Q: What does SevenNet-0+D3(BJ) (machine-learned potential) give for Ga3AlO6 (space group Cm) (at 8 GPa)?
A: The volume is 10.0 Å³ per atom.